Simulation summary

1. As8O4 (space group I-42m): r²SCAN with independent particles and HSE06's gap electronic permittivity by independent particles 6.98, spread of the onset of absorption between polarisations 0.38 eV, limiting solar efficiency of a film 500 nm thick 19.5 %, absorption coefficient at 589 nm 1.98 per μm
2. monoclinic NaSbS2 (space group C2/c): r²SCAN+rVV10 with independent particles and HSE06's gap, at long wavelengths long-wave birefringence by independent particles 0.404, long-wave refractive index by independent particles 2.79
3. AgMo6Se8 Chevrel phase: DFT-r2SCAN magnetic moment 0.00 μB per atom
4. Ba3In2I8 (space group C2): DD-r²SCANH with spin-orbit coupling excess of the least direct gap over the band gap by DD-r2SCANH 0.10 eV